- Sc3ReSi3 [Pnma]: DFT (r2SCAN) elastic shear modulus 80 GPa, elastic modulus 198 GPa
- Ca2NiAl4Sn2 [I4/mmm]: DFT (r2SCAN) elastic shear modulus 41 GPa, elastic modulus 101 GPa
- Bi2MgTiO6 (bismuth magnesium titanate) [#146]: r2SCAN+rVV10 elastic shear modulus 50 GPa, elastic modulus 129 GPa
- NaSCN (sodium thiocyanate) [#62]: r2SCAN+rVV10 elastic shear modulus 8 GPa, elastic modulus 22 GPa
- Zr3CuO (zirconium copper oxide) [#63]: r2SCAN+rVV10 elastic shear modulus 71 GPa, elastic modulus 185 GPa
- Sr7Au3 intermetallic [#186]: r2SCAN+rVV10 elastic shear modulus 8 GPa, elastic modulus 22 GPa
- Ti6HgTl [Pm-3]: DFT (r2SCAN) elastic shear modulus 75 GPa, elastic modulus 185 GPa
- Sr3B2S6 [C2/c]: r2SCAN+rVV10 elastic shear modulus 24 GPa, elastic modulus 60 GPa
- TaWNi6 intermetallic [#25]: DFT (r2SCAN) elastic shear modulus 99 GPa, elastic modulus 264 GPa
- Ba24MnZr5O36 (barium manganese zirconium oxide) [#147]: DFT (r2SCAN) elastic shear modulus 39 GPa, elastic modulus 101 GPa
- MgNi3 intermetallic [#221]: r2SCAN+rVV10 elastic shear modulus 74 GPa, elastic modulus 191 GPa
- Ti6Ni16Si7 (titanium nickel silicide) [#225]: DFT-PBEsol elastic shear modulus 112 GPa, elastic modulus 287 GPa
- LaRhCu intermetallic [#62]: DFT (r2SCAN) elastic shear modulus 27 GPa, elastic modulus 73 GPa
- ScNi4P3 [Amm2]: DFT (r2SCAN) elastic shear modulus 61 GPa, elastic modulus 163 GPa
- Y2Rh2Al intermetallic [#71]: DFT (r2SCAN) elastic shear modulus 35 GPa, elastic modulus 94 GPa
- Cr2Co21B6 (chromium cobalt boride) [#225]: DFT (r2SCAN) elastic shear modulus 95 GPa, elastic modulus 248 GPa
- Zr5AlSb3 (zirconium aluminum antimonide) [#193]: DFT (r2SCAN) elastic shear modulus 72 GPa, elastic modulus 179 GPa
- L21 ThAu2In: DFT-PBEsol elastic shear modulus 25 GPa, elastic modulus 71 GPa
- Cu15Al4Ge (copper aluminum germanide) [#123]: DFT (r2SCAN) elastic shear modulus 52 GPa, elastic modulus 139 GPa
- zincblende gallium arsenide [#216]: DFT (r2SCAN) elastic shear modulus 47.7 GPa, elastic modulus 117 GPa; vs experiment: shear modulus 46.6 GPa, Young's modulus 117 GPa
- zincblende magnesium telluride: DFT (r2SCAN) elastic shear modulus 14 GPa, elastic modulus 37 GPa
- HgPt2S3 (mercury platinum sulfide) [#164]: DFT (r2SCAN) elastic shear modulus 27 GPa, elastic modulus 73 GPa
- Fe4Rh3 [R-3m]: DFT (r2SCAN) elastic shear modulus 55 GPa, elastic modulus 152 GPa
- CuInGeS4 [#82]: r2SCAN+rVV10 elastic shear modulus 23 GPa, elastic modulus 59 GPa
- CdZr4N3 (cadmium zirconium nitride) [#194]: DFT (r2SCAN) elastic shear modulus 91 GPa, elastic modulus 233 GPa
- Na2PbI4 (sodium lead iodide) [#65]: r2SCAN+rVV10 elastic shear modulus 8 GPa, elastic modulus 21 GPa
- Y5Co5Ga intermetallic [#63]: DFT (r2SCAN) elastic shear modulus 29 GPa, elastic modulus 76 GPa
- spinel CdGa2O4 [Fd-3m]: r2SCAN+rVV10 elastic shear modulus 58 GPa, elastic modulus 157 GPa
- Fe3Co7 intermetallic [#12]: r2SCAN+rVV10 elastic shear modulus 114 GPa, elastic modulus 288 GPa
- Hf2Ge [I4/mcm]: DFT (r2SCAN) elastic shear modulus 102 GPa, elastic modulus 247 GPa
- FeCoB2 (iron cobalt boride) [#26]: DFT (r2SCAN) elastic shear modulus 155 GPa, elastic modulus 392 GPa
- Ge2Te3 [R-3m]: r2SCAN+rVV10 elastic shear modulus 8 GPa, elastic modulus 21 GPa